Relaxed structures from a DFT study of these cases:
- an O vacancy with added 2 H near the interface of orthorhombic Hf0.5Zr0.5O2(100) on amorphous Al2O3
- an O vacancy near the interface of orthorhombic Hf0.5Zr0.5O2(100) on amorphous Al2O3

They can include metastable forms and reference structures, such as a clean host or a free molecule. Learned potentials proposed many of the starting structures, and made any amorphous part.

A periodic cell (Al54H2Hf25O180Zr25, charge +4), relaxed in r2SCAN:
286
Lattice="11.3069 0 0 0.0483 11.343 0 0 0 24.4208" pbc="T T T"
O 6.196 1.571 0.101
O 7.104 3.953 0.08
O 3.617 8.178 0.105
O 7.483 8.728 0.134
O 4.494 10.754 0.085
O 1.397 3.403 0.178
O 4.684 4.472 0.224
O 8.619 6.124 0.165
O 10.072 10.094 0.373
O 8.934 2.159 0.453
O 11.126 6.458 0.521
O 1.81 10.983 0.528
Zr 6.423 11.068 0.931
Zr 4.135 6.38 1.046
Zr 1.908 1.638 1.141
Zr 8.859 4.255 1.15
Zr 11.091 8.34 1.228
Hf 5.535 3.023 1.449
Hf 1.071 5.063 1.41
Hf 3.244 9.725 1.449
Hf 9.866 0.62 1.534
Hf 7.531 7.216 1.498
O 3.785 1.8 1.817
O 8.172 10.941 1.972
O 10.647 4.027 2.069
O 1.542 8.592 2.066
O 5.914 6.171 2.237
O 9.434 7.917 2.414
O 0.404 1.129 2.498
O 2.788 5.631 2.526
O 5.078 10.204 2.472
O 7.304 3.402 2.564
O 6.068 1.198 2.693
O 3.858 7.989 2.728
O 1.628 3.382 2.78
O 8.362 5.668 2.793
O 10.584 10.254 2.835
O 0.368 6.394 3.107
O 7.089 8.537 3.111
O 2.638 10.931 3.123
O 9.386 1.76 3.202
O 4.871 3.924 3.217
Zr 4.343 0.639 3.692
Zr 8.8 9.659 3.678
Zr 11.138 2.889 3.763
Zr 6.581 5.12 3.844
Zr 2.104 7.424 3.768
Hf 7.548 1.839 4.043
Hf 3.062 4.083 4.086
Hf 9.872 6.372 4.052
Hf 5.315 8.654 4.065
Hf 0.799 10.893 4.071
O 3.168 2.019 4.633
O 0.939 8.858 4.649
O 7.709 11.112 4.626
O 9.995 4.341 4.662
O 5.441 6.616 4.706
O 0.146 1.271 5.132
O 2.407 5.821 5.128
O 9.207 8.092 5.085
O 4.678 10.387 5.129
O 6.93 3.523 5.177
O 5.782 1.304 5.349
O 1.291 3.554 5.397
O 8.076 5.829 5.386
O 3.538 8.128 5.383
O 10.347 10.37 5.41
O 8.844 2.024 5.815
O 4.332 4.295 5.839
O 11.122 6.569 5.822
O 6.61 8.851 5.811
O 2.076 11.073 5.848
Zr 6.498 10.901 6.341
Zr 1.953 1.786 6.368
Zr 8.743 4.077 6.375
Zr 4.218 6.366 6.37
Zr 11.007 8.632 6.363
Hf 9.987 0.617 6.679
Hf 5.482 2.874 6.691
Hf 0.97 5.149 6.684
Hf 7.76 7.427 6.674
Hf 3.259 9.7 6.717
O 3.779 1.711 7.309
O 10.579 4.015 7.315
O 6.065 6.278 7.272
O 1.539 8.582 7.313
O 8.313 10.831 7.299
O 0.455 1.107 7.746
O 7.235 3.411 7.734
O 2.725 5.664 7.717
O 9.515 7.941 7.741
O 5.048 10.198 7.822
O 6.136 1.146 7.998
O 1.625 3.384 8.026
O 8.439 5.658 8.003
O 3.926 7.945 8.015
O 10.65 10.195 8.019
O 9.403 1.787 8.457
O 4.892 4.002 8.487
O 0.396 6.28 8.491
O 7.163 8.512 8.468
O 2.691 10.798 8.53
Zr 4.383 0.597 9.014
Zr 11.121 2.871 8.989
Zr 6.585 5.181 8.966
Zr 2.142 7.388 8.976
Zr 8.827 9.734 9.016
Hf 7.575 1.866 9.298
Hf 3.086 4.023 9.318
Hf 9.886 6.387 9.277
Hf 0.815 10.825 9.26
Hf 5.368 8.62 9.37
O 3.207 1.995 9.94
O 5.431 6.59 9.938
O 0.932 8.8 9.939
O 7.726 11.216 9.939
O 10.099 4.378 10.027
O 2.506 5.745 10.249
O 0.169 1.192 10.31
O 7.032 3.59 10.29
O 9.326 8.12 10.348
O 8.067 5.89 10.568
O 4.752 10.346 10.56
O 10.333 10.426 10.646
O 5.743 1.391 10.707
O 1.298 3.497 10.695
O 3.52 8.082 10.686
O 6.863 8.963 11.009
O 8.898 2.063 11.097
O 2.074 10.909 11.228
O 4.403 4.267 11.27
O 11.031 6.635 11.278
Zr 1.903 1.574 11.489
Zr 8.607 4.06 11.518
Zr 4.083 6.276 11.627
Zr 11.079 8.73 11.583
Zr 6.565 10.939 11.661
Hf 7.903 7.468 11.774
Hf 0.755 5.033 11.879
Hf 10.066 0.712 12.026
Hf 3.4 9.581 12.092
Hf 5.303 2.728 12.259
O 6.085 6.974 12.497
O 8.471 10.864 12.64
O 10.355 4.211 12.745
O 2.265 5.993 12.677
O 3.398 1.963 12.78
O 1.43 8.603 12.834
O 0.404 1.674 12.896
O 7.096 3.448 12.99
O 6.073 0.908 13.209
O 8.411 5.752 13.194
O 9.343 8.246 13.193
H 9.351 5.432 13.313
O 5.292 9.681 13.255
O 10.939 10.37 13.283
O 3.747 7.676 13.413
O 1.317 3.927 13.835
O 9.456 1.97 13.851
Al 5.424 7.787 13.912
O 2.916 10.439 13.901
Al 10.973 2.981 13.962
Al 9.266 9.97 13.992
O 4.373 3.787 14.143
Al 2.048 7.163 14.052
Al 2.827 2.924 14.166
Al 1.233 9.926 14.245
Al 7.965 2.72 14.339
O 0.182 6.396 14.488
Al 10.143 7.481 14.696
Al 6.492 0.262 14.799
Al 7.513 5.617 14.784
O 5.821 6.055 14.8
Al 4.276 9.978 15.013
O 7.92 10.444 15.148
Al 4.359 5.132 15.238
O 2.678 5.809 15.281
O 1.621 8.42 15.31
O 8.174 4.141 15.42
Al 0.94 4.975 15.424
O 10.181 9.081 15.443
O 7.12 1.733 15.45
O 8.639 6.869 15.503
O 5.431 8.523 15.488
O 2.195 2.239 15.559
O 10.809 3.848 15.611
O 0.832 10.999 15.657
O 5.157 11.309 15.801
H 8.285 7.678 16.014
Al 1.613 0.989 16.532
O 3.329 9.887 16.521
Al 9.405 3.893 16.743
Al 11.122 9.993 16.675
Al 8.254 10.246 16.905
O 4.371 4.876 16.98
Al 2.273 8.617 16.975
Al 6.06 8.079 17.082
Al 7.336 1.922 17.168
O 1.147 5.249 17.242
O 7.882 8.524 17.239
O 9.076 2.259 17.354
O 9.825 10.841 17.439
O 6.65 6.404 17.466
Al 4.364 11.014 17.493
Al 2.887 5.638 17.607
O 7.289 0.206 17.68
O 6.441 3.212 17.743
O 2.796 0.654 17.806
O 0.421 1.344 17.792
O 3.162 7.356 17.77
Al 5.882 4.803 17.93
O 0.802 9.166 17.859
O 9.046 5.1 17.968
Al 8.497 6.853 18.034
O 5.385 9.407 17.96
O 10.302 7.195 18.285
Al 10.069 1.103 18.357
Al 0.173 5.868 18.608
O 5.078 0.312 18.988
Al 1.646 1.086 19.169
Al 0.069 8.351 19.345
Al 6.903 0.099 19.418
O 3.126 5.348 19.375
O 1.228 6.997 19.464
O 1.699 2.851 19.734
O 5.863 4.889 19.686
Al 5.025 9.213 19.654
O 10.221 2.167 19.819
O 10.861 4.763 19.832
O 7.976 6.788 19.787
Al 3.067 7.249 19.823
O 8.867 0.212 19.867
O 5.018 7.465 19.864
O 3.243 9.194 19.854
O 0.526 11.176 19.97
Al 9.084 5.099 20.109
O 9.822 8.898 20.163
O 6.855 1.618 20.316
O 8.106 3.706 20.329
Al 3.073 3.863 20.288
O 6.467 10.024 20.345
Al 4.439 1.063 20.439
O 4.468 2.814 20.352
Al 0.128 3.219 20.442
Al 6.275 6.407 20.39
O 2.764 0.534 20.479
Al 6.274 3.346 20.545
Al 8.624 1.994 20.636
Al 10.264 10.59 20.67
Al 2.064 10.242 20.752
O 0.834 8.934 20.98
Al 8.935 7.717 21.241
O 9.303 5.997 21.643
O 3.034 7.179 21.802
O 5.008 0.287 21.948
O 2.534 4.295 21.958
O 0.246 2.769 22.142
O 6.402 6.231 22.109
O 7.73 8.708 22.068
Al 6.334 10.303 22.102
O 6.257 3.479 22.327
O 8.764 2.05 22.392
O 0.466 6.354 22.444
Al 0.29 8.111 22.43
O 2.779 10.113 22.42
O 10.286 10.595 22.411
O 5.288 8.895 22.52
Al 2.128 5.902 22.65
Al 3.586 8.568 22.806
Al 1.817 2.984 22.942
O 9.877 8.014 22.914
Al 3.659 0.145 23.111
Al 6.566 7.785 23.128
Al 10.078 5.998 23.346
O 2.751 1.601 23.401
Al 10.204 2.467 23.412
Al 6.049 4.952 23.428
Al 8.839 9.611 23.425
O 7.446 10.898 23.369
Al 7.349 2.453 23.455
O 10.042 4.217 23.792
O 0.822 8.95 23.84
Al 0.254 10.693 23.819
O 11.15 1.109 24.245
O 2.408 5.839 24.378
O 5.922 6.685 24.354

A periodic cell (Al54H2Hf25O180Zr25, charge +3, net moment 1 μB), relaxed in r2SCAN:
286
Lattice="11.3069 0 0 0.0483 11.343 0 0 0 24.4208" pbc="T T T"
O 6.205 1.588 0.096
O 7.106 3.969 0.075
O 3.629 8.191 0.106
O 7.505 8.718 0.11
O 4.497 10.766 0.083
O 1.408 3.419 0.171
O 4.69 4.482 0.214
O 8.621 6.138 0.155
O 10.077 10.106 0.368
O 8.943 2.181 0.454
O 11.13 6.468 0.508
O 1.814 11.001 0.524
Zr 6.422 11.089 0.932
Zr 4.141 6.388 1.041
Zr 1.905 1.654 1.14
Zr 8.862 4.275 1.141
Zr 11.089 8.344 1.219
Hf 5.537 3.04 1.449
Hf 1.069 5.077 1.407
Hf 9.862 0.633 1.534
Hf 7.537 7.231 1.493
Hf 3.243 9.738 1.451
O 3.783 1.815 1.813
O 8.167 10.95 1.968
O 10.644 4.036 2.067
O 1.538 8.603 2.059
O 5.918 6.185 2.225
O 9.43 7.934 2.413
O 0.398 1.145 2.497
O 2.784 5.646 2.52
O 5.074 10.219 2.473
O 7.3 3.418 2.571
O 6.062 1.214 2.698
O 3.853 8.003 2.728
O 1.621 3.397 2.781
O 8.358 5.682 2.791
O 10.573 10.275 2.838
O 0.356 6.405 3.102
O 7.081 8.546 3.113
O 2.63 10.941 3.124
O 9.375 1.766 3.209
O 4.864 3.942 3.214
Zr 4.336 0.651 3.702
Zr 8.793 9.675 3.687
Zr 11.128 2.902 3.77
Zr 6.574 5.136 3.847
Zr 2.096 7.434 3.769
Hf 7.537 1.853 4.059
Hf 3.055 4.091 4.095
Hf 9.861 6.384 4.06
Hf 5.307 8.661 4.073
Hf 0.789 10.906 4.078
O 3.151 2.025 4.633
O 0.915 8.867 4.642
O 7.689 11.119 4.63
O 9.977 4.35 4.669
O 5.42 6.619 4.702
O 0.126 1.283 5.136
O 2.387 5.826 5.121
O 9.188 8.106 5.094
O 4.667 10.396 5.132
O 6.914 3.542 5.196
O 5.772 1.315 5.362
O 1.276 3.558 5.401
O 8.062 5.848 5.393
O 3.522 8.134 5.376
O 10.326 10.386 5.411
O 8.818 2.034 5.833
O 4.315 4.294 5.847
O 11.097 6.578 5.818
O 6.588 8.852 5.833
O 2.058 11.082 5.848
Zr 1.929 1.79 6.383
Zr 8.715 4.094 6.398
Zr 4.195 6.368 6.382
Zr 10.978 8.643 6.363
Zr 6.482 10.912 6.363
Hf 9.965 0.628 6.697
Hf 5.472 2.881 6.722
Hf 0.929 5.147 6.695
Hf 7.73 7.428 6.707
Hf 3.246 9.703 6.721
O 3.764 1.712 7.313
O 10.544 3.994 7.322
O 6.048 6.274 7.274
O 1.51 8.586 7.292
O 8.297 10.821 7.307
O 2.686 5.667 7.7
O 0.429 1.114 7.755
O 7.228 3.417 7.786
O 9.486 7.967 7.776
O 5.029 10.198 7.825
O 6.133 1.148 8.021
O 1.581 3.382 8.035
O 8.417 5.674 8.02
O 3.882 7.955 7.997
O 10.642 10.204 8.009
O 9.365 1.763 8.498
O 4.867 3.987 8.494
O 0.328 6.291 8.467
O 7.137 8.51 8.533
O 2.668 10.785 8.525
Zr 2.073 7.395 8.949
Zr 4.372 0.578 9.023
Zr 11.073 2.876 9.028
Zr 6.564 5.183 9.01
Zr 8.844 9.737 9.023
Hf 3.056 3.984 9.321
Hf 9.836 6.421 9.334
Hf 0.796 10.828 9.276
Hf 7.548 1.882 9.383
Hf 5.33 8.576 9.393
O 3.165 1.957 9.93
O 5.293 6.552 9.864
O 0.853 8.788 9.918
O 7.681 11.152 9.981
O 10.086 4.413 10.062
O 2.377 5.711 10.206
O 0.133 1.192 10.324
O 6.966 3.61 10.374
O 9.233 8.161 10.446
O 8.021 5.926 10.579
O 3.414 8.076 10.649
O 4.702 10.328 10.585
O 10.308 10.437 10.646
O 5.723 1.349 10.696
O 1.269 3.459 10.706
O 8.848 2.079 11.146
O 4.291 4.224 11.238
O 6.62 8.802 11.193
O 2.026 10.885 11.202
O 10.991 6.649 11.254
Zr 1.871 1.555 11.511
Zr 3.891 6.239 11.566
Zr 11.031 8.741 11.616
Zr 8.577 4.191 11.655
Zr 6.542 10.868 11.686
Hf 0.66 5.011 11.851
Hf 10.008 0.723 12.049
Hf 7.91 7.446 11.957
Hf 3.34 9.556 12.083
Hf 5.308 2.719 12.206
O 5.906 6.564 12.364
O 10.364 4.119 12.718
O 2.163 6.002 12.66
O 8.447 10.771 12.652
O 3.406 1.942 12.757
O 1.437 8.612 12.817
O 0.386 1.627 12.92
H 6.157 5.778 12.879
O 7.067 3.402 12.996
O 6.062 0.866 13.195
O 8.243 5.774 13.165
O 9.457 8.189 13.257
O 10.915 10.364 13.288
O 3.799 7.637 13.352
O 5.22 9.683 13.405
O 1.333 3.892 13.835
O 2.833 10.527 13.841
O 9.437 1.943 13.882
Al 5.543 7.781 13.864
Al 10.969 2.956 13.968
Al 9.262 9.892 14.028
Al 2.855 2.918 14.143
O 4.4 3.784 14.085
Al 2.042 7.154 14.052
Al 1.183 9.942 14.234
Al 7.953 2.733 14.358
O 0.266 6.413 14.538
Al 6.522 0.246 14.789
O 5.913 6.028 14.769
Al 10.137 7.399 14.82
Al 7.69 5.707 14.856
Al 4.176 10.124 14.942
Al 4.442 5.109 15.2
O 2.755 5.798 15.245
O 7.934 10.441 15.181
O 1.681 8.457 15.281
Al 0.978 4.96 15.403
O 7.096 1.731 15.45
O 8.163 4.113 15.45
O 10.222 9.075 15.474
O 2.298 2.204 15.554
O 10.848 3.827 15.611
O 5.186 8.322 15.632
O 0.834 11.024 15.661
O 8.862 6.674 15.774
O 5.185 11.292 15.797
H 4.401 7.88 16.042
Al 1.647 0.997 16.536
O 3.311 9.958 16.488
Al 9.435 3.908 16.721
Al 11.125 10.023 16.68
O 4.433 4.864 16.947
Al 8.288 10.261 16.936
Al 2.267 8.67 16.957
Al 7.364 1.937 17.158
O 1.225 5.235 17.219
Al 6.214 8.097 17.213
O 9.103 2.271 17.339
O 6.692 6.394 17.431
O 7.907 8.611 17.389
Al 2.956 5.663 17.544
O 9.853 10.884 17.457
Al 4.391 11.031 17.491
O 3.257 7.389 17.588
O 7.31 0.231 17.689
Al 8.634 6.861 17.731
O 2.826 0.67 17.825
O 0.461 1.374 17.799
O 6.462 3.192 17.797
Al 5.938 4.806 17.91
O 0.832 9.218 17.861
O 5.375 9.429 17.939
O 9.113 5.074 17.996
O 10.404 7.194 18.244
Al 10.101 1.145 18.345
Al 0.263 5.874 18.582
O 5.101 0.313 18.999
Al 1.678 1.11 19.181
O 3.188 5.388 19.334
Al 0.114 8.355 19.324
Al 6.942 0.128 19.424
O 1.334 7.036 19.395
Al 5.053 9.257 19.646
O 1.735 2.875 19.74
O 5.891 4.918 19.667
O 8.041 6.805 19.695
O 10.254 2.197 19.815
O 10.932 4.803 19.822
O 5.078 7.496 19.825
O 3.273 9.196 19.846
O 8.892 0.241 19.88
Al 3.134 7.257 19.858
Al 9.111 5.146 19.993
O 0.563 11.193 19.985
O 9.875 8.918 20.139
O 6.879 1.641 20.329
O 4.497 2.841 20.34
O 8.144 3.739 20.316
Al 3.111 3.9 20.265
Al 6.363 6.437 20.335
O 6.498 10.048 20.342
Al 4.472 1.09 20.443
Al 0.157 3.256 20.439
O 2.799 0.547 20.488
Al 6.313 3.379 20.518
Al 8.652 2.032 20.632
Al 2.09 10.251 20.748
Al 10.287 10.609 20.657
O 0.879 8.924 20.97
Al 8.945 7.721 21.157
O 9.337 6.015 21.585
O 3.087 7.181 21.801
O 2.559 4.321 21.942
O 5.033 0.304 21.952
O 7.762 8.716 22.038
O 0.267 2.795 22.14
O 6.439 6.25 22.07
Al 6.359 10.318 22.099
O 6.278 3.502 22.31
O 8.78 2.069 22.392
O 0.491 6.379 22.428
Al 0.292 8.135 22.421
O 2.806 10.118 22.415
O 10.312 10.592 22.401
O 5.317 8.908 22.513
Al 2.147 5.921 22.646
Al 3.619 8.581 22.809
Al 1.842 3.007 22.932
O 9.887 8.013 22.909
Al 3.674 0.16 23.103
Al 6.598 7.785 23.1
Al 10.076 6.02 23.306
O 2.764 1.616 23.395
Al 7.358 2.475 23.444
Al 10.219 2.491 23.408
Al 6.063 4.973 23.407
Al 8.856 9.604 23.408
O 7.463 10.901 23.373
O 10.047 4.241 23.782
O 0.831 8.966 23.836
Al 0.259 10.706 23.82
O 11.152 1.124 24.242
O 5.921 6.689 24.322
O 2.414 5.852 24.373

A periodic cell (Al54H2Hf25O180Zr25, charge +3, net moment 1 μB), relaxed in r2SCAN:
286
Lattice="11.3069 0 0 0.0483 11.343 0 0 0 24.4208" pbc="T T T"
O 6.2 1.583 0.104
O 7.099 3.965 0.085
O 3.618 8.186 0.103
O 7.491 8.716 0.109
O 4.489 10.763 0.086
O 1.395 3.41 0.182
O 4.682 4.478 0.222
O 8.613 6.134 0.154
O 10.066 10.098 0.369
O 8.933 2.175 0.456
O 11.119 6.461 0.514
O 1.804 10.991 0.526
Zr 6.417 11.081 0.931
Zr 4.133 6.385 1.04
Zr 1.904 1.645 1.145
Zr 8.859 4.273 1.143
Zr 11.086 8.338 1.217
Hf 1.066 5.073 1.411
Hf 9.858 0.627 1.536
Hf 5.535 3.037 1.455
Hf 7.532 7.228 1.49
Hf 3.239 9.733 1.45
O 3.781 1.813 1.817
O 8.163 10.947 1.969
O 10.641 4.032 2.069
O 1.535 8.597 2.059
O 5.915 6.183 2.226
O 9.429 7.931 2.413
O 0.396 1.143 2.5
O 2.783 5.644 2.524
O 5.073 10.217 2.473
O 7.3 3.416 2.576
O 6.063 1.213 2.704
O 3.853 8.002 2.728
O 1.62 3.396 2.787
O 8.358 5.682 2.79
O 10.571 10.275 2.842
O 0.358 6.401 3.106
O 7.082 8.546 3.111
O 2.629 10.943 3.122
O 9.376 1.764 3.212
O 4.866 3.941 3.22
Zr 4.337 0.651 3.702
Zr 8.791 9.672 3.685
Zr 11.128 2.902 3.771
Zr 6.577 5.136 3.847
Zr 2.098 7.434 3.769
Hf 7.54 1.856 4.062
Hf 3.056 4.093 4.096
Hf 9.862 6.386 4.059
Hf 5.309 8.664 4.07
Hf 0.789 10.909 4.079
O 3.155 2.028 4.633
O 0.922 8.869 4.641
O 7.699 11.122 4.632
O 9.98 4.351 4.67
O 5.426 6.623 4.702
O 0.133 1.287 5.14
O 2.395 5.83 5.128
O 9.196 8.109 5.093
O 4.674 10.399 5.13
O 6.921 3.546 5.203
O 5.78 1.318 5.365
O 1.282 3.563 5.404
O 8.069 5.852 5.391
O 3.53 8.139 5.376
O 10.338 10.388 5.421
O 8.826 2.037 5.838
O 4.324 4.298 5.849
O 11.105 6.58 5.818
O 6.597 8.856 5.827
O 2.065 11.087 5.847
Zr 1.939 1.796 6.383
Zr 8.724 4.099 6.398
Zr 4.209 6.373 6.38
Zr 10.991 8.645 6.365
Zr 6.495 10.915 6.362
Hf 9.974 0.633 6.702
Hf 5.484 2.887 6.724
Hf 0.944 5.155 6.696
Hf 7.744 7.436 6.702
Hf 3.256 9.71 6.717
O 3.777 1.718 7.306
O 10.556 4.006 7.323
O 6.059 6.282 7.274
O 1.525 8.589 7.289
O 8.31 10.826 7.312
O 2.705 5.671 7.711
O 0.441 1.122 7.76
O 7.242 3.424 7.796
O 9.502 7.971 7.771
O 5.039 10.207 7.817
O 6.15 1.153 8.022
O 1.594 3.392 8.036
O 8.427 5.683 8.014
O 3.899 7.963 7.996
O 10.657 10.211 8.024
O 9.38 1.771 8.502
O 4.88 3.996 8.494
O 0.35 6.304 8.466
O 7.157 8.524 8.518
O 2.679 10.799 8.524
Zr 2.1 7.408 8.949
Zr 4.384 0.592 9.016
Zr 11.086 2.888 9.027
Zr 6.576 5.192 9.009
Zr 8.857 9.742 9.031
Hf 3.066 4.016 9.32
Hf 9.854 6.421 9.322
Hf 0.813 10.848 9.281
Hf 7.561 1.892 9.388
Hf 5.352 8.592 9.384
O 3.187 1.984 9.924
O 5.316 6.567 9.863
O 0.899 8.81 9.916
O 10.079 4.415 10.048
O 7.72 11.169 9.997
O 2.393 5.742 10.222
O 0.154 1.208 10.331
O 6.96 3.617 10.397
O 9.278 8.159 10.434
O 8.036 5.933 10.574
O 4.74 10.345 10.557
O 5.738 1.361 10.681
O 1.285 3.486 10.707
O 3.455 8.102 10.662
O 10.333 10.439 10.669
O 8.866 2.092 11.152
O 4.302 4.263 11.228
O 11.03 6.65 11.247
O 6.682 8.826 11.153
O 2.071 10.913 11.225
Zr 1.905 1.58 11.509
Zr 3.919 6.275 11.574
Zr 11.093 8.734 11.604
Zr 8.601 4.206 11.654
Zr 6.54 10.883 11.685
Hf 0.704 5.029 11.874
Hf 7.938 7.461 11.939
Hf 10.043 0.747 12.048
Hf 3.399 9.588 12.106
Hf 5.336 2.764 12.168
O 5.933 6.594 12.365
O 10.388 4.131 12.711
O 2.21 6.022 12.684
O 8.469 10.811 12.728
O 3.431 1.984 12.753
H 6.196 5.794 12.85
O 1.48 8.616 12.827
O 0.417 1.645 12.918
O 7.089 3.417 13.003
O 6.054 0.943 13.162
O 8.255 5.784 13.163
O 9.505 8.184 13.232
O 5.28 9.772 13.289
O 10.979 10.366 13.28
O 3.842 7.684 13.392
O 1.349 3.918 13.842
O 9.477 1.947 13.875
Al 5.594 7.776 13.893
O 2.916 10.463 13.905
Al 10.996 2.972 13.968
Al 9.363 9.868 13.961
O 4.407 3.835 14.095
Al 2.069 7.173 14.074
Al 2.878 2.943 14.152
Al 1.248 9.938 14.247
Al 7.984 2.715 14.342
O 0.26 6.414 14.527
Al 6.363 0.323 14.752
O 5.919 6.062 14.78
Al 10.132 7.388 14.82
Al 7.69 5.69 14.852
Al 4.265 9.962 15.014
H 7.188 9.454 15.11
Al 4.431 5.164 15.213
O 7.737 10.281 15.196
O 2.74 5.832 15.276
O 1.642 8.447 15.311
O 7.211 1.635 15.436
O 8.16 4.091 15.443
Al 0.973 4.976 15.414
O 2.284 2.219 15.547
O 5.502 8.566 15.488
O 10.162 9.097 15.462
O 10.844 3.836 15.61
O 0.84 11.018 15.656
O 8.846 6.674 15.765
O 5.104 11.341 15.803
Al 1.637 1.005 16.526
O 3.331 9.884 16.524
Al 9.428 3.901 16.724
Al 11.132 10.009 16.668
O 4.408 4.869 16.952
Al 2.278 8.618 16.982
Al 6.108 8.085 17.112
Al 8.265 10.221 17.055
Al 7.372 1.921 17.154
O 1.198 5.233 17.231
O 9.1 2.266 17.355
O 6.65 6.389 17.419
O 7.853 8.58 17.39
O 9.84 10.882 17.42
Al 4.356 11.011 17.507
Al 2.933 5.636 17.576
O 7.291 0.22 17.698
O 6.434 3.182 17.713
Al 8.575 6.851 17.74
O 2.794 0.645 17.819
O 0.441 1.376 17.785
O 3.178 7.358 17.765
Al 5.921 4.794 17.897
O 0.812 9.188 17.858
O 9.069 5.063 17.991
O 5.362 9.421 17.956
O 10.362 7.183 18.235
Al 10.095 1.134 18.359
Al 0.222 5.865 18.591
O 5.08 0.341 18.989
Al 1.65 1.098 19.174
Al 0.077 8.34 19.323
Al 6.892 0.128 19.431
O 3.15 5.349 19.357
O 1.257 7.005 19.461
O 1.711 2.857 19.746
O 5.883 4.886 19.655
O 8.012 6.786 19.697
Al 5.037 9.21 19.652
O 10.24 2.178 19.829
O 10.891 4.777 19.814
Al 3.091 7.243 19.809
O 5.044 7.463 19.849
O 8.876 0.226 19.862
O 3.257 9.194 19.859
Al 9.081 5.134 19.994
O 0.532 11.189 19.961
O 9.837 8.911 20.128
O 6.864 1.634 20.336
O 8.123 3.723 20.32
Al 3.085 3.875 20.284
Al 6.333 6.411 20.332
O 6.462 10.046 20.345
Al 4.439 1.077 20.446
O 4.478 2.827 20.364
Al 0.137 3.245 20.446
O 2.768 0.539 20.486
Al 6.292 3.365 20.542
Al 8.636 2.018 20.636
Al 2.071 10.241 20.746
Al 10.272 10.594 20.657
O 0.835 8.942 20.971
Al 8.92 7.71 21.155
O 9.316 6.005 21.585
O 3.05 7.18 21.799
O 5.008 0.298 21.954
O 2.539 4.307 21.957
O 7.74 8.708 22.035
O 0.251 2.785 22.147
O 6.42 6.234 22.07
Al 6.332 10.312 22.102
O 6.267 3.491 22.326
O 8.767 2.057 22.395
O 0.469 6.364 22.438
Al 0.279 8.121 22.416
O 2.782 10.114 22.418
O 10.288 10.592 22.401
O 5.295 8.899 22.515
Al 2.13 5.914 22.645
Al 3.594 8.57 22.8
Al 1.822 2.997 22.943
O 9.871 8.008 22.9
Al 3.653 0.15 23.109
Al 6.578 7.776 23.095
Al 10.062 6.012 23.303
O 2.748 1.608 23.403
Al 10.206 2.481 23.41
Al 6.053 4.967 23.415
Al 8.842 9.598 23.404
O 7.445 10.894 23.369
Al 7.353 2.467 23.456
O 10.033 4.232 23.782
O 0.815 8.956 23.832
Al 0.245 10.697 23.816
O 11.142 1.114 24.244
O 5.914 6.684 24.324
O 2.405 5.846 24.376
